Simulation summary

Formula	Space group	System	Functional	Remark	Change in the relaxed work of separation per Co atom (its segregation energy from the crystal to the new surface, negative if it embrittles) [eV]	Relative change in the relaxed work of separation (from the pure crystal's) [%]
Al	Fm-3m	cleavage through a sheet of Co on Al sites in the (111) plane, 3.63 Co per nm² or 1 per 4 primitive cells of the plane, neutral cell, cut between atomic planes 2.30 Å apart	RPBE on rescaled r2SCAN geometries	the same calculation in r2SCAN missed its lab check; may be of another magnetic state	0.29	10.8